OFR2 gives hexagonal YCo3Ni2 in P6/mmm, #191 (parallel spin configuration) a DOS within ~0.2 eV of EF of 1.161 states/eV per atom, a DOS spin polarization near EF of -70.64 % and a maximum local spin moment of 1.525 Bohr magnetons.

LAK gives La5InSe4 in I4/m a DOS within ~0.2 eV of EF of 0.426 states/eV per atom.

When unstrained CoPd3 (phase not stated) is measured, the ordered moment is 2 μB (for Co, neutron diffraction). r2SCAN predicts that CoPd3 in Pmmn (on the lattice of CoNi3) has a DOS within ~0.2 eV of EF of 0.730 states/eV per atom, a DOS spin polarization near EF of -68.15 % and a maximum local spin moment of 2.011 Bohr magnetons.

optPBE-vdW predicts that trigonal Rh2Cd3 in P-3m1, #164 has a DOS within ~0.2 eV of EF of 0.381 states/eV per atom.

v2-sregTM gives orthorhombic LaGaAsBi in C222_1, #20 (pressurized to 0.5 GPa) a DOS within ~0.2 eV of EF of 0.077 states/eV per atom.

r2SCAN gives monoclinic TiSnSSe3 in Cm, #8 (+2% (100) biaxial strain) a DOS within ~0.2 eV of EF of 0.231 states/eV per atom.

PBEsol gives cubic Tm3PbB in Pm-3m, #221 a DOS within ~0.2 eV of EF of 4.989 states/eV per atom, a DOS spin polarization near EF of -84.63 % and a maximum local spin moment of 1.450 Bohr magnetons.

r2SCAN+D3(BJ) gives CdI2-type titanium(IV) telluride a DOS within ~0.2 eV of EF of 0.423 states/eV per atom and an average Fermi velocity of 4.038 10⁵ m/s.